Relaxed structures from a DFT study of an extra Cl atom in amorphous TaC

They can include metastable forms, forms that only their symmetry keeps from distorting, and reference structures, such as a clean host or a free molecule. Many lattices were held, and may come from another functional. Learned potentials proposed many of the starting structures, and made any amorphous part.

A cell of the glass with one added Cl atom (56 C, 1 Cl and 56 Ta atoms), relaxed in r2SCAN:
113
Lattice="11.1527 -0.0634 0.2168 -0.0593 11.1274 -0.2813 0.2111 -0.2767 11.0504" pbc="T T T"
Ta 1.508 6.944 -0.136
Ta 1.97 9.866 -0.022
Ta 2.535 3.201 0.279
C 3.349 5.949 0.303
Ta 7.868 4.027 0.417
Ta 9.838 6.533 0.354
C 10.949 8.52 0.355
Ta 10.961 0.677 0.742
Ta 5.221 2.332 0.679
Ta 4.2 8.038 0.758
Ta 8.023 1.318 0.92
Ta 5.84 10.46 0.986
C 0.579 2.715 1.115
Ta 5.123 5.189 1.189
Ta 9 9.464 1.34
C 2.765 5.204 1.414
C 9.921 4.612 1.546
C 2.23 8.256 1.53
Ta 7.035 7.377 1.553
C 0.91 10.861 1.648
C 3.492 2.092 1.837
Ta 0.81 4.846 2.232
C 7.034 5.176 2.235
C 6.356 1.212 2.264
Ta 0.206 8.054 2.279
C 9.269 0.44 2.448
C 5.034 7.137 2.437
C 9.169 7.458 2.37
C 7.055 9.387 2.479
Ta 9.877 2.625 2.7
Ta 1.604 1.722 2.763
Ta 2.393 9.953 2.904
Ta 3.622 3.932 3.126
Ta 8.838 5.445 3.111
Ta 6.805 3.153 3.182
Ta 2.971 7.037 3.219
Ta 4.563 1.087 3.446
Ta 10.462 10.761 3.546
Ta 5.207 9.092 3.624
C 0.809 6.53 3.651
Ta 7.49 0.072 3.802
C 1.595 3.593 3.817
Ta 5.856 6.064 4.054
Ta 8.143 8.301 4.087
C 8.821 3.525 4.232
C 2.568 0.666 4.336
C 10.99 1.575 4.333
C 4.917 2.892 4.545
C 3.038 8.776 4.542
C 3.809 5.674 4.693
C 8.827 10.192 4.92
C 5.531 -0.154 5.035
C 5.939 3.874 4.997
Ta 1.769 5.135 5.136
C 8.465 6.285 5.08
C 6.084 7.972 5.201
Ta 0.958 7.905 5.389
Ta 3.359 10.714 5.595
Ta 1.318 2.031 5.666
Ta 9.355 1.99 5.654
Ta 7.755 4.314 5.822
C 9.175 7.208 5.808
Ta 6.071 1.713 6.045
Ta 4.028 7.595 6.016
Ta 4.398 4.444 6.346
C 2.508 3.543 6.509
C 0.431 5.948 6.533
Ta 6.145 9.892 6.508
Ta 9.509 8.995 6.579
Ta 7.058 6.986 6.82
C 7.738 2.547 7.049
C 10.772 2.681 7.076
C 1.928 0.587 7.162
C 4.201 9.512 7.316
C 0.299 8.585 7.424
C 5.198 6.178 7.528
Cl 9.773 0.198 7.641
C 8.166 5.277 7.698
C 3.763 6.14 7.712
C 7.622 8.915 7.722
Ta 0.833 4.214 7.788
C 6.368 0.559 7.9
Ta 1.759 6.886 7.97
Ta 2.05 9.851 8.008
Ta 3.302 2.259 8.057
Ta 10.004 6.233 8.257
Ta 9.134 3.386 8.379
Ta 0.578 1.345 8.562
C 8.691 8.854 8.69
Ta 6.406 2.495 8.863
Ta 4.263 7.976 8.863
Ta 7.912 -0.122 9.238
Ta 4.863 -0.185 9.268
C 2.636 3.892 9.311
C 1.655 2.883 9.397
Ta 4.375 4.979 9.477
C 0.475 5.7 9.46
C 8.846 7.578 9.53
C 2.259 8.164 9.524
Ta 7.365 5.731 9.605
Ta 10.687 9.155 9.594
C 0.99 10.853 9.603
C 4.414 1.767 9.893
Ta 6.739 8.575 9.858
C 8.178 1.972 9.998
C 9.32 4.793 10.014
C 5.586 6.799 10.229
C 6.111 3.975 10.452
C 4.607 9.524 10.538
C 9.346 10.547 10.637
Ta 11.036 3.55 10.771
C 8.331 7.487 10.883
C 7.901 10.203 10.908

A cell of the glass after its guest was taken out (56 C and 56 Ta atoms), relaxed in r2SCAN:
112
Lattice="11.1527 -0.0634 0.2168 -0.0593 11.1274 -0.2813 0.2111 -0.2767 11.0504" pbc="T T T"
Ta 1.513 6.86 -0.103
Ta 1.857 9.789 -0.023
Ta 2.504 3.289 0.287
C 3.349 5.86 0.295
Ta 9.832 6.598 0.319
C 10.992 8.525 0.327
Ta 7.889 4.052 0.439
Ta 10.945 0.677 0.743
Ta 5.189 2.378 0.691
Ta 4.204 8.029 0.736
Ta 7.995 1.333 0.872
Ta 5.818 10.46 0.994
C 0.551 2.715 1.12
Ta 5.142 5.186 1.212
Ta 8.983 9.484 1.331
C 2.766 5.233 1.472
C 2.237 8.22 1.533
C 9.911 4.637 1.567
Ta 7.049 7.396 1.587
C 0.881 10.846 1.66
C 3.461 2.138 1.834
C 6.33 1.238 2.244
Ta 0.786 4.871 2.243
C 7.048 5.189 2.269
Ta 0.198 8.083 2.277
C 9.254 0.463 2.418
C 5.035 7.146 2.435
C 9.177 7.491 2.366
C 7.067 9.41 2.472
Ta 9.85 2.616 2.712
Ta 1.59 1.721 2.751
Ta 2.402 9.943 2.887
Ta 6.808 3.162 3.203
Ta 3.604 3.938 3.151
Ta 8.852 5.486 3.162
Ta 2.97 7.023 3.234
Ta 4.537 1.089 3.438
Ta 10.449 10.78 3.526
Ta 5.226 9.093 3.609
C 0.796 6.536 3.664
Ta 7.47 0.118 3.768
C 1.575 3.592 3.808
Ta 5.851 6.052 4.063
Ta 8.222 8.393 4.122
C 2.56 0.661 4.331
C 10.96 1.587 4.322
C 8.821 3.501 4.272
C 3.038 8.778 4.541
C 4.903 2.896 4.563
C 3.792 5.675 4.715
C 5.524 -0.133 5.029
C 5.94 3.886 5.011
C 8.828 10.467 5.033
C 8.617 6.375 5.145
Ta 1.743 5.11 5.156
C 6.129 7.979 5.188
Ta 0.938 7.904 5.406
Ta 3.371 10.714 5.598
Ta 9.303 1.803 5.676
Ta 1.267 1.96 5.671
Ta 7.778 4.332 5.83
C 9.269 7.361 5.86
Ta 4.048 7.6 6.021
Ta 6.017 1.73 6.074
Ta 4.37 4.421 6.341
C 2.47 3.487 6.504
C 0.406 5.909 6.546
Ta 6.204 9.917 6.474
Ta 9.55 9.202 6.643
Ta 7.094 7.005 6.819
C 7.707 2.546 7.037
C 10.704 2.476 7.118
C 1.888 0.536 7.152
C 4.235 9.497 7.3
C 0.338 8.62 7.41
C 5.228 6.171 7.498
C 8.166 5.272 7.706
C 3.802 6.127 7.724
C 7.643 8.949 7.731
Ta 0.771 4.127 7.783
C 6.413 0.525 7.947
Ta 3.283 2.195 8.033
Ta 1.779 6.829 7.967
Ta 2.068 9.832 8.017
Ta 10.006 6.219 8.254
Ta 9.113 3.325 8.39
Ta 0.445 1.222 8.494
C 8.714 8.83 8.685
Ta 6.404 2.44 8.909
Ta 4.265 7.983 8.868
Ta 8.196 -0.082 9.084
Ta 4.862 -0.181 9.206
C 2.569 3.827 9.246
C 1.596 2.781 9.38
C 0.473 5.681 9.441
Ta 4.366 4.919 9.475
C 8.846 7.565 9.532
C 2.277 8.092 9.524
Ta 10.667 9.258 9.518
Ta 7.356 5.733 9.603
C 1.03 10.857 9.632
Ta 6.756 8.588 9.826
C 4.429 1.769 9.895
C 8.293 1.976 9.962
C 9.316 4.788 10.009
C 5.57 6.796 10.206
C 6.138 3.98 10.455
C 4.67 9.517 10.498
C 9.32 10.548 10.641
Ta 11.057 3.577 10.793
C 7.853 10.239 10.816
C 8.302 7.493 10.882

A cell of the glass after its guest was taken out (56 C and 56 Ta atoms), relaxed in r2SCAN:
112
Lattice="11.1527 -0.0634 0.2168 -0.0593 11.1274 -0.2813 0.2111 -0.2767 11.0504" pbc="T T T"
Ta 1.518 6.857 -0.108
Ta 1.847 9.782 -0.019
Ta 2.505 3.235 0.268
C 3.367 5.89 0.293
Ta 9.834 6.602 0.316
C 11 8.521 0.323
Ta 7.889 4.052 0.443
Ta 10.944 0.673 0.746
Ta 5.194 2.372 0.699
Ta 4.208 8.032 0.738
Ta 7.995 1.334 0.869
Ta 5.821 10.465 0.992
C 0.552 2.71 1.113
Ta 5.143 5.186 1.209
Ta 8.984 9.485 1.334
C 2.766 5.219 1.438
C 2.24 8.217 1.534
C 9.915 4.637 1.566
Ta 7.05 7.396 1.589
C 0.877 10.841 1.663
C 3.465 2.128 1.841
Ta 0.794 4.87 2.231
C 6.333 1.238 2.25
C 7.049 5.189 2.269
Ta 0.202 8.08 2.274
C 9.253 0.466 2.419
C 5.037 7.147 2.436
C 9.179 7.493 2.366
C 7.069 9.411 2.473
Ta 9.852 2.617 2.712
Ta 1.59 1.718 2.753
Ta 2.402 9.943 2.888
Ta 3.603 3.938 3.137
Ta 6.808 3.162 3.207
Ta 8.854 5.487 3.162
Ta 2.975 7.03 3.234
Ta 4.538 1.088 3.445
Ta 10.449 10.78 3.527
Ta 5.229 9.096 3.613
C 0.799 6.532 3.657
Ta 7.473 0.119 3.768
C 1.574 3.592 3.801
Ta 5.851 6.051 4.065
Ta 8.223 8.393 4.124
C 2.56 0.661 4.333
C 10.96 1.587 4.322
C 8.823 3.502 4.273
C 3.042 8.777 4.541
C 4.904 2.897 4.56
C 3.794 5.671 4.712
C 5.526 -0.134 5.037
C 5.939 3.886 5.014
C 8.831 10.467 5.032
Ta 1.743 5.108 5.148
C 8.617 6.375 5.145
C 6.129 7.979 5.191
Ta 0.943 7.902 5.404
Ta 3.366 10.711 5.599
Ta 9.303 1.804 5.676
Ta 1.267 1.96 5.671
Ta 7.777 4.331 5.83
C 9.267 7.36 5.863
Ta 4.047 7.595 6.02
Ta 6.017 1.731 6.079
Ta 4.365 4.418 6.344
C 2.466 3.489 6.504
C 0.409 5.909 6.542
Ta 6.192 9.915 6.488
Ta 9.554 9.203 6.641
Ta 7.094 7.007 6.822
C 7.705 2.549 7.04
C 10.703 2.479 7.115
C 1.886 0.538 7.154
C 4.228 9.503 7.306
C 0.341 8.618 7.409
C 5.227 6.164 7.497
C 8.163 5.273 7.705
C 3.8 6.128 7.724
C 7.646 8.954 7.73
Ta 0.767 4.128 7.778
C 6.407 0.526 7.957
Ta 1.779 6.831 7.964
Ta 2.066 9.834 8.02
Ta 3.272 2.2 8.05
Ta 10.004 6.223 8.246
Ta 9.113 3.33 8.39
Ta 0.437 1.218 8.492
C 8.716 8.829 8.684
Ta 6.411 2.433 8.921
Ta 4.269 7.985 8.867
Ta 8.201 -0.086 9.081
Ta 4.856 -0.172 9.219
C 2.542 3.847 9.262
C 1.583 2.78 9.375
C 0.464 5.692 9.436
Ta 4.362 4.919 9.473
C 8.848 7.566 9.533
C 2.283 8.092 9.522
Ta 10.667 9.258 9.515
Ta 7.357 5.732 9.605
C 1.033 10.861 9.634
Ta 6.759 8.59 9.826
C 4.4 1.778 9.907
C 8.31 1.977 9.96
C 9.315 4.789 10.009
C 5.575 6.798 10.201
C 6.135 3.978 10.455
C 4.674 9.517 10.498
C 9.32 10.547 10.641
Ta 11.057 3.583 10.788
C 7.854 10.239 10.816
C 8.302 7.494 10.882

A cell of the glass after its guest was taken out (56 C and 56 Ta atoms), relaxed in r2SCAN:
112
Lattice="11.1527 -0.0634 0.2168 -0.0593 11.1274 -0.2813 0.2111 -0.2767 11.0504" pbc="T T T"
Ta 2.428 10.4 -0.187
Ta 2.371 2.931 0.259
C 3.224 5.997 0.284
Ta 7.828 4.074 0.448
Ta 9.812 6.434 0.354
C 10.813 8.425 0.424
Ta 5.155 2.307 0.627
Ta 10.992 0.604 0.721
Ta 8.051 1.32 0.78
Ta 4.151 8.04 0.787
Ta 5.883 10.461 1.006
Ta 5.118 5.264 1.121
C 0.488 2.676 1.178
Ta 9.038 9.407 1.238
C 2.752 5.261 1.435
Ta 7.033 7.357 1.533
C 9.9 4.557 1.571
C 2.203 8.3 1.585
C 1.062 10.903 1.555
C 3.473 2.161 1.916
C 6.355 1.264 2.161
C 9.322 0.411 2.323
Ta 0.801 4.859 2.262
C 7.013 5.202 2.268
Ta 0.155 7.998 2.341
C 9.136 7.408 2.364
C 5.033 7.175 2.465
C 7.096 9.4 2.458
Ta 9.838 2.546 2.723
Ta 1.594 1.722 2.812
Ta 2.367 9.952 2.937
Ta 6.788 3.18 3.144
Ta 3.602 3.975 3.083
Ta 8.843 5.431 3.16
Ta 2.987 7.05 3.287
Ta 4.569 1.109 3.401
Ta 10.533 10.726 3.458
Ta 5.272 9.113 3.65
Ta 7.565 0.13 3.679
C 0.806 6.492 3.692
C 1.631 3.616 3.831
Ta 5.902 6.091 4.1
Ta 8.259 8.399 4.071
C 2.624 0.698 4.344
C 10.996 1.536 4.329
C 8.833 3.46 4.297
C 4.935 2.95 4.485
C 3.066 8.816 4.585
C 3.829 5.686 4.716
C 8.917 10.44 4.928
C 5.633 -0.129 4.995
C 5.964 3.909 5.001
C 8.445 6.359 5.121
Ta 1.788 5.125 5.193
C 6.108 8.044 5.28
Ta 0.995 7.905 5.371
Ta 3.448 10.78 5.586
Ta 9.366 1.731 5.675
Ta 1.325 2.03 5.675
C 9.136 7.346 5.84
Ta 7.791 4.269 5.856
Ta 6.019 1.779 5.973
Ta 4.049 7.568 6.059
Ta 4.404 4.482 6.359
C 2.536 3.505 6.577
C 0.456 5.945 6.588
Ta 9.593 9.189 6.586
Ta 6.08 9.944 6.555
Ta 7.075 7.066 6.913
C 7.716 2.347 7.065
C 10.768 2.525 7.076
C 1.968 0.625 7.17
C 0.376 8.689 7.317
C 4.211 9.508 7.347
C 5.187 0.963 7.647
C 5.206 6.176 7.603
C 8.145 5.26 7.678
C 7.669 9.114 7.711
Ta 0.811 4.18 7.845
C 3.755 6.127 7.784
Ta 2.087 9.867 7.919
Ta 1.756 6.947 7.992
Ta 3.364 2.162 8.094
Ta 9.994 6.189 8.24
Ta 9.161 3.341 8.321
Ta 0.375 1.194 8.442
C 8.769 8.825 8.616
Ta 4.289 7.995 8.881
Ta 6.578 2.331 8.956
Ta 8.418 -0.076 9.057
C 1.495 2.776 9.376
C 2.569 3.722 9.405
Ta 5.054 -0.006 9.508
Ta 4.295 4.854 9.504
C 0.471 5.738 9.475
C 8.857 7.563 9.463
Ta 10.788 9.108 9.542
Ta 7.319 5.711 9.601
C 2.275 8.409 9.559
C 1.002 10.814 9.553
Ta 6.793 8.584 9.798
C 8.719 2.05 9.971
C 9.285 4.77 9.972
C 3.603 1.046 10.393
C 6.08 3.884 10.4
C 5.604 6.743 10.37
C 4.781 9.429 10.52
C 9.363 10.477 10.56
Ta 10.779 3.249 10.787
C 8.347 7.453 10.826
C 7.885 10.214 10.77
Ta 1.611 6.99 10.878

A cell of the glass with one added Cl atom (56 C, 1 Cl and 56 Ta atoms), relaxed in r2SCAN:
113
Lattice="11.1527 -0.0634 0.2168 -0.0593 11.1274 -0.2813 0.2111 -0.2767 11.0504" pbc="T T T"
Ta 1.697 9.806 -0.029
C 3.175 5.835 0.372
Ta 9.864 6.454 0.398
C 10.964 8.505 0.37
Ta 2.405 3.519 0.486
Ta 5.288 2.427 0.597
Ta 10.869 0.678 0.718
Ta 8.062 1.408 0.721
Ta 7.852 4.217 0.703
Ta 4.198 8.12 0.759
Ta 5.881 10.503 0.881
C 0.478 2.673 1.211
Ta 5.096 5.284 1.207
Ta 9.059 9.402 1.279
C 2.236 8.255 1.531
Ta 7.092 7.351 1.556
C 9.881 4.607 1.664
C 2.786 5.33 1.67
C 0.85 10.843 1.699
C 3.457 2.271 1.846
C 6.337 1.293 2.115
C 9.281 0.458 2.314
Ta 0.743 4.842 2.309
Ta 0.221 8.116 2.302
C 7.027 5.235 2.418
C 5.042 7.175 2.443
C 9.175 7.421 2.363
C 7.133 9.382 2.372
Ta 1.574 1.707 2.785
Ta 9.809 2.579 2.78
Ta 2.467 9.997 2.864
Ta 6.814 3.176 3.209
Ta 3.598 3.978 3.204
Ta 4.537 1.148 3.342
Ta 8.888 5.463 3.331
Ta 2.946 7.097 3.273
Ta 5.315 9.098 3.504
Ta 10.38 10.768 3.527
Ta 7.506 0.141 3.597
C 0.826 6.545 3.687
C 1.584 3.603 3.877
Ta 5.879 6.061 4.101
Ta 8.345 8.351 4.12
C 2.637 0.68 4.347
C 10.966 1.545 4.346
C 8.833 3.48 4.375
C 4.919 2.92 4.542
C 3.237 8.915 4.475
C 3.781 5.746 4.736
C 5.603 -0.092 4.846
C 5.94 3.89 5.047
C 8.696 10.507 5.005
Ta 1.751 5.11 5.219
C 6.174 8.015 5.186
C 8.641 6.38 5.26
Ta 11.052 7.295 5.636
Ta 3.601 10.782 5.602
Ta 9.295 1.757 5.731
Ta 1.258 1.985 5.671
Ta 6.049 1.717 5.932
Ta 7.745 4.28 5.938
Ta 6.755 9.952 5.948
Ta 4.063 7.681 6.014
C 9.004 7.376 6.213
Ta 4.392 4.521 6.355
C 2.496 3.516 6.539
C 0.2 5.705 6.568
Ta 9.567 9.425 6.685
Ta 6.891 6.992 6.977
C 0.442 8.737 7.036
C 1.943 0.56 7.107
C 10.713 2.522 7.103
C 7.725 2.242 7.174
C 4.227 9.443 7.32
C 4.978 1.286 7.595
C 5.022 6.279 7.566
C 7.9 5.147 7.825
C 3.613 6.153 7.753
Ta 1.595 6.918 7.826
C 7.421 9.205 7.786
Ta 0.752 4.115 7.853
Ta 1.999 9.848 7.92
Ta 3.178 2.23 7.983
Ta 9.818 6.052 8.252
Ta 9.168 3.217 8.445
Ta 0.33 1.173 8.481
C 8.642 8.943 8.579
Ta 6.26 2.662 8.706
Ta 5.298 10.714 8.71
Ta 4.177 7.987 8.916
Ta 8.372 0.053 9.124
C 2.589 3.666 9.397
C 0.39 5.726 9.397
C 8.876 7.661 9.44
C 2.082 8.196 9.397
Ta 10.688 9.128 9.421
C 1.498 2.784 9.503
Ta 4.287 4.884 9.541
C 0.964 10.828 9.575
Ta 7.309 5.683 9.748
Ta 6.781 8.481 9.794
C 9.68 1.696 9.952
C 6.638 1.089 10.058
C 9.249 4.696 10.081
Cl 3.602 0.906 10.327
C 5.519 6.736 10.34
C 4.779 9.491 10.413
C 6.094 3.952 10.487
C 9.338 10.398 10.563
Ta 10.829 3.326 10.84
Ta 1.675 6.718 10.82
C 8.407 7.485 10.822
C 7.919 10.175 10.811

A cell of the glass after its guest was taken out (56 C and 56 Ta atoms), relaxed in r2SCAN:
112
Lattice="11.1527 -0.0634 0.2168 -0.0593 11.1274 -0.2813 0.2111 -0.2767 11.0504" pbc="T T T"
Ta 1.786 9.807 -0.038
C 3.206 5.86 0.35
Ta 2.424 3.472 0.442
Ta 9.865 6.469 0.396
C 10.968 8.498 0.392
Ta 10.933 0.688 0.733
Ta 8.104 1.419 0.734
Ta 5.31 2.483 0.675
Ta 7.867 4.235 0.719
Ta 4.21 8.131 0.75
Ta 5.86 10.611 0.734
C 0.489 2.697 1.209
Ta 5.089 5.291 1.198
Ta 9.076 9.414 1.273
C 2.25 8.251 1.53
C 2.75 5.306 1.611
Ta 7.106 7.358 1.563
C 3.465 2.169 1.739
C 9.89 4.628 1.671
C 0.888 10.853 1.683
C 6.37 1.309 2.147
C 9.302 0.478 2.314
Ta 0.752 4.836 2.303
Ta 0.241 8.115 2.31
C 7.133 9.396 2.332
C 7.034 5.244 2.433
C 5.053 7.183 2.433
C 9.186 7.427 2.362
Ta 1.596 1.712 2.781
Ta 9.828 2.596 2.797
Ta 2.479 9.997 2.873
Ta 6.824 3.197 3.232
Ta 3.608 3.959 3.176
Ta 2.961 7.084 3.248
Ta 4.548 1.149 3.349
Ta 8.902 5.478 3.353
Ta 5.332 9.109 3.485
Ta 10.407 10.774 3.516
Ta 7.512 0.137 3.565
C 0.839 6.54 3.693
C 1.6 3.583 3.882
Ta 5.872 6.062 4.092
Ta 8.386 8.367 4.103
C 2.64 0.672 4.353
C 10.962 1.557 4.353
C 8.829 3.485 4.394
C 3.251 8.892 4.455
C 4.912 2.917 4.561
C 3.777 5.715 4.71
C 5.623 -0.1 4.835
C 8.736 10.524 4.992
C 5.935 3.867 5.073
Ta 1.748 5.105 5.203
C 6.172 8.006 5.183
C 8.687 6.413 5.263
Ta 11.015 7.277 5.627
Ta 3.614 10.784 5.625
Ta 9.286 1.749 5.746
Ta 1.26 1.984 5.672
Ta 6.806 9.947 5.89
Ta 6.018 1.691 5.978
Ta 7.732 4.278 5.957
Ta 4.069 7.656 5.983
C 8.969 7.418 6.232
Ta 4.38 4.523 6.349
C 2.487 3.513 6.541
C 0.184 5.694 6.561
Ta 9.587 9.449 6.723
Ta 6.859 6.991 6.992
C 0.436 8.72 7.013
C 1.95 0.569 7.112
C 10.696 2.517 7.115
C 7.687 2.22 7.228
C 4.101 9.378 7.301
C 4.908 1.141 7.625
C 4.991 6.271 7.578
C 3.579 6.146 7.742
C 7.917 5.183 7.82
Ta 1.56 6.898 7.835
C 7.302 9.326 7.843
Ta 0.741 4.104 7.86
Ta 1.983 9.861 7.913
Ta 3.191 2.26 7.986
Ta 9.811 6.076 8.257
Ta 9.138 3.22 8.447
Ta 0.355 1.183 8.5
C 8.622 8.976 8.568
Ta 5.407 10.618 8.57
Ta 6.186 2.521 8.811
Ta 4.115 7.987 8.901
Ta 8.43 0.067 9.148
C 2.553 3.704 9.379
C 0.39 5.689 9.421
C 8.882 7.712 9.432
C 2.001 8.205 9.384
C 1.527 2.736 9.507
Ta 4.292 4.856 9.533
Ta 10.742 9.114 9.467
C 1.053 10.864 9.611
Ta 7.3 5.69 9.745
Ta 6.754 8.474 9.811
C 9.664 1.729 9.957
C 9.235 4.711 10.082
C 6.468 0.959 10.189
C 5.495 6.745 10.314
C 4.642 9.554 10.376
C 6.109 3.952 10.475
C 9.388 10.405 10.575
Ta 10.835 3.361 10.831
Ta 1.688 6.706 10.837
C 8.391 7.505 10.811
C 7.964 10.195 10.816

A cell of the glass after its guest was taken out (56 C and 56 Ta atoms), relaxed in r2SCAN:
112
Lattice="11.1527 -0.0634 0.2168 -0.0593 11.1274 -0.2813 0.2111 -0.2767 11.0504" pbc="T T T"
Ta 2.367 2.811 0.218
C 3.207 6.054 0.341
Ta 9.803 6.4 0.348
Ta 5.196 2.308 0.534
C 10.811 8.413 0.454
Ta 7.832 4.144 0.633
Ta 11.033 0.581 0.733
Ta 8.187 1.347 0.773
Ta 4.148 8.086 0.813
Ta 5.949 10.477 0.919
Ta 5.095 5.283 1.141
C 0.501 2.627 1.216
Ta 9.052 9.383 1.241
C 2.774 5.238 1.441
C 1.127 10.913 1.539
C 9.912 4.558 1.639
Ta 7.056 7.352 1.559
C 2.193 8.309 1.624
C 3.508 2.138 1.879
C 6.401 1.281 2.065
C 9.377 0.386 2.309
Ta 0.826 4.849 2.268
C 6.992 5.209 2.339
C 9.146 7.364 2.375
Ta 0.149 7.982 2.364
C 7.167 9.369 2.414
C 5.017 7.186 2.481
Ta 1.619 1.7 2.848
Ta 9.853 2.524 2.766
Ta 3.609 3.96 3.043
Ta 2.399 10.003 2.954
Ta 6.798 3.155 3.143
Ta 8.847 5.4 3.253
Ta 4.608 1.125 3.353
Ta 2.983 7.171 3.384
Ta 10.472 10.694 3.542
Ta 7.568 0.123 3.603
Ta 5.339 9.132 3.56
C 0.833 6.479 3.726
C 1.653 3.617 3.842
Ta 5.887 6.068 4.094
Ta 8.35 8.266 4.184
C 2.705 0.705 4.392
C 11.013 1.503 4.367
C 8.836 3.405 4.35
C 4.938 2.92 4.46
C 3.267 8.937 4.549
C 3.83 5.725 4.745
C 5.692 -0.113 4.864
C 5.934 3.855 4.994
C 8.781 10.455 4.98
Ta 1.823 5.111 5.212
C 8.443 6.265 5.221
C 6.197 8.044 5.211
Ta 1.34 2.035 5.688
Ta 11.139 7.389 5.696
Ta 3.705 10.89 5.665
Ta 9.366 1.686 5.76
Ta 6.106 1.723 5.882
Ta 7.728 4.243 5.897
Ta 6.885 9.966 6.005
Ta 4.17 7.781 6.067
C 9.125 7.173 6.182
Ta 4.45 4.524 6.417
C 2.548 3.55 6.614
C 0.338 5.779 6.616
Ta 9.691 9.591 6.767
Ta 6.973 6.971 6.916
C 1.984 0.649 7.127
C 10.765 2.578 7.106
C 0.484 8.765 7.127
C 7.752 2.14 7.176
C 4.296 9.513 7.368
C 4.982 1.314 7.508
C 5.02 6.295 7.612
C 3.581 6.24 7.715
C 7.661 9.078 7.735
C 7.806 5.039 7.832
Ta 0.819 4.17 7.876
Ta 1.607 7.029 7.923
Ta 2.067 9.963 7.904
Ta 3.212 2.229 8.171
Ta 9.806 5.999 8.219
Ta 0.283 1.163 8.42
Ta 9.15 3.203 8.39
Ta 6.199 2.828 8.567
C 8.783 8.804 8.6
Ta 4.186 8.035 8.929
Ta 8.467 0.035 9.048
Ta 4.999 -0.121 9.145
C 1.399 2.777 9.443
C 0.405 5.837 9.426
C 8.853 7.533 9.446
C 2.458 3.787 9.504
Ta 4.191 4.969 9.5
C 2.146 8.487 9.527
C 1.005 10.859 9.545
Ta 10.849 9.073 9.55
Ta 7.27 5.67 9.73
Ta 6.786 8.538 9.784
C 9.55 1.695 9.91
C 9.241 4.644 10.041
C 3.72 1.051 10.246
C 5.545 6.767 10.335
C 6.019 3.877 10.454
C 4.818 9.489 10.463
C 9.393 10.358 10.524
C 7.927 10.231 10.729
C 8.356 7.451 10.823
Ta 2.718 10.209 10.79
Ta 10.764 3.215 10.855
Ta 1.604 7.042 10.858

A cell of the glass after its guest was taken out (56 C and 56 Ta atoms), relaxed in r2SCAN:
112
Lattice="11.1527 -0.0634 0.2168 -0.0593 11.1274 -0.2813 0.2111 -0.2767 11.0504" pbc="T T T"
Ta 2.439 2.718 0.197
C 3.22 6.043 0.348
Ta 9.777 6.469 0.332
C 10.798 8.45 0.443
Ta 5.253 2.329 0.531
Ta 7.842 4.045 0.505
Ta 11.055 0.607 0.738
Ta 8.123 1.304 0.804
Ta 4.135 8.087 0.827
Ta 5.92 10.462 0.941
C 0.541 2.657 1.169
Ta 5.128 5.305 1.163
Ta 9.053 9.436 1.226
C 2.83 5.276 1.489
C 1.16 10.94 1.517
C 9.922 4.566 1.583
Ta 7.06 7.379 1.587
C 2.185 8.298 1.624
C 3.547 2.172 1.901
C 6.418 1.266 2.109
Ta 0.852 4.883 2.25
C 9.424 0.361 2.323
C 7.035 5.198 2.291
C 9.148 7.39 2.361
Ta 0.146 7.991 2.369
C 7.172 9.384 2.423
C 5.031 7.189 2.491
Ta 9.876 2.534 2.707
Ta 1.641 1.703 2.828
Ta 2.43 9.998 2.929
Ta 6.848 3.162 3.146
Ta 3.637 3.985 3.073
Ta 8.873 5.398 3.201
Ta 4.641 1.134 3.36
Ta 2.991 7.168 3.394
Ta 7.602 0.115 3.627
Ta 5.354 9.135 3.581
Ta 10.508 10.687 3.561
C 0.841 6.491 3.735
C 1.669 3.643 3.824
Ta 5.928 6.079 4.106
Ta 8.37 8.263 4.182
C 11.045 1.535 4.339
C 8.883 3.416 4.3
C 2.719 0.702 4.371
C 4.991 2.93 4.468
C 3.277 8.951 4.545
C 3.85 5.737 4.752
C 5.71 -0.111 4.89
C 5.981 3.87 5.018
C 8.826 10.468 4.998
Ta 1.829 5.119 5.215
C 8.398 6.251 5.185
C 6.191 8.046 5.23
Ta 3.704 10.857 5.638
Ta 1.376 2.033 5.668
Ta 11.103 7.346 5.708
Ta 9.434 1.703 5.758
Ta 6.135 1.722 5.903
Ta 7.795 4.23 5.88
Ta 6.945 9.96 6.013
Ta 4.163 7.763 6.07
C 9.09 7.119 6.183
Ta 4.455 4.53 6.381
C 2.582 3.536 6.604
C 0.312 5.741 6.623
Ta 9.724 9.567 6.763
Ta 6.95 6.943 6.896
C 2.04 0.658 7.128
C 7.817 2.254 7.076
C 10.797 2.56 7.106
C 0.534 8.736 7.076
C 4.271 9.505 7.36
C 5.09 1.353 7.57
C 5.001 6.281 7.628
C 3.553 6.248 7.707
C 7.718 9.023 7.744
Ta 0.89 4.136 7.875
C 7.73 4.922 7.865
Ta 1.569 7.002 7.946
Ta 2.071 9.94 7.886
Ta 3.281 2.231 8.176
Ta 9.767 5.882 8.221
Ta 0.366 1.18 8.392
Ta 6.367 2.883 8.623
Ta 9.172 3.035 8.565
C 8.84 8.732 8.605
Ta 4.158 8.033 8.948
Ta 8.346 0.013 9.046
Ta 5.041 -0.192 9.089
C 1.489 2.641 9.376
Ta 4.182 4.999 9.497
C 0.429 5.752 9.452
C 8.854 7.464 9.455
C 2.11 8.479 9.52
C 0.999 10.869 9.54
C 2.402 3.779 9.582
Ta 10.874 9.103 9.57
Ta 7.248 5.683 9.737
Ta 6.779 8.548 9.78
C 7.613 1.886 10.043
C 9.248 4.651 10.045
C 3.801 1.009 10.233
C 5.519 6.782 10.327
C 5.931 3.945 10.48
C 4.808 9.476 10.468
C 9.374 10.504 10.472
Ta 11.084 3.564 10.814
C 8.312 7.444 10.823
Ta 2.724 10.215 10.775
C 7.92 10.183 10.761
Ta 1.585 7.032 10.877
